DFT results

Crystal & Theory & Remark & Result \\
\hline
a single In adatom at a close-packed step of Nb(110) & transition-state theory on RPBE with PBEsol's prefactor & the same calculation in r2SCAN+rVV10 missed its lab check on barriers; the slab's magnetism may be an artefact & hopping rate per path along the step edge, at its foot, at 25 °C 4.5e+08 s⁻¹; hopping rate per path along the step edge, at its foot, at 100 °C 2.4e+09 s⁻¹; hopping rate per path along the step edge, at its foot, at 250 °C 1.6e+10 s⁻¹; hopping rate per path along the step edge, at its foot, at 400 °C 4.6e+10 s⁻¹ \\
a single Al adatom at an A step (with a square microfacet) of Ag(111) & transition-state theory on RPBE with r2SCAN+rVV10's prefactor & the same calculation in r2SCAN+rVV10 missed its lab check on barriers; the adatom is metastable, as it's lower once it enters or rearranges the surface & hopping rate per path along the step edge, at its foot, at 25 °C 1.2e+06 s⁻¹; hopping rate per path along the step edge, at its foot, at 100 °C 2.6e+07 s⁻¹; hopping rate per path along the step edge, at its foot, at 250 °C 9e+08 s⁻¹; hopping rate per path along the step edge, at its foot, at 400 °C 6.4e+09 s⁻¹ \\
single Hf adatom at a square-microfacet (A-type) step on the Rh(111) surface & transition-state theory on PBEsol & the same calculation in r2SCAN+rVV10 missed its lab check on barriers & hopping rate per path along the step edge, at its foot, at 25 °C 51000 s⁻¹; hopping rate per path along the step edge, at its foot, at 100 °C 1.7e+06 s⁻¹; hopping rate per path along the step edge, at its foot, at 250 °C 9.6e+07 s⁻¹; hopping rate per path along the step edge, at its foot, at 400 °C 9e+08 s⁻¹ \\
stepped Al(100) surface with a single Rh adatom at a close-packed step & transition-state theory on r2SCAN+rVV10 & this method missed its lab check on barriers; the adatom is metastable, as it's lower once it enters or rearranges the surface; the prefactor is assumed, and may be tenfold off & hopping rate per path along the step edge, at its foot, at 25 °C 1.6 s⁻¹; hopping rate per path along the step edge, at its foot, at 100 °C 440 s⁻¹; hopping rate per path along the step edge, at its foot, at 250 °C 270000 s⁻¹; hopping rate per path along the step edge, at its foot, at 400 °C 9.3e+06 s⁻¹ \\
isolated Ta atom adsorbed at the B-type ledge of Pt(111) (triangular microfacet geometry) & transition-state theory on r2SCAN+rVV10 with PBEsol's prefactor & this method missed its lab check on barriers; the adatom is metastable, as it's lower once it enters or rearranges the surface; the slab's magnetism may be an artefact & hopping rate per path along the step edge, at its foot, at 25 °C 110 s⁻¹; hopping rate per path along the step edge, at its foot, at 100 °C 13000 s⁻¹; hopping rate per path along the step edge, at its foot, at 250 °C 2.9e+06 s⁻¹; hopping rate per path along the step edge, at its foot, at 400 °C 5.9e+07 s⁻¹ \\
stepped Ni(100) surface with a single Ti adatom at a close-packed step & transition-state theory on r2SCAN+rVV10 with RPBE's prefactor & this method missed its lab check on barriers & hopping rate per path along the step edge, at its foot, at 25 °C 1.6e+06 s⁻¹; hopping rate per path along the step edge, at its foot, at 100 °C 3.1e+07 s⁻¹; hopping rate per path along the step edge, at its foot, at 250 °C 8.8e+08 s⁻¹; hopping rate per path along the step edge, at its foot, at 400 °C 5.7e+09 s⁻¹ \\
isolated Cr atom adsorbed at the B-type ledge of Hf(0001) (triangular microfacet geometry) & transition-state theory on PBEsol & the same calculation in r2SCAN+rVV10 missed its lab check on barriers & hopping rate per path along the step edge, at its foot, at 25 °C 1.7e+10 s⁻¹; hopping rate per path along the step edge, at its foot, at 100 °C 4.7e+10 s⁻¹ \\
single Pt adatom at a square-microfacet (A-type) step on the Co(0001) surface & transition-state theory on RPBE & the same calculation in r2SCAN+rVV10 missed its lab check on barriers & hopping rate per path along the step edge, at its foot, at 25 °C 3300 s⁻¹; hopping rate per path along the step edge, at its foot, at 100 °C 200000 s⁻¹; hopping rate per path along the step edge, at its foot, at 250 °C 2.2e+07 s⁻¹; hopping rate per path along the step edge, at its foot, at 400 °C 2.9e+08 s⁻¹ \\